According to r²SCAN, LaRh2Ir3 in P6/mmm has a minimum Rh–Ir interatomic distance of 2.65 Å and a minimum La–Rh interatomic distance of 3.06 Å.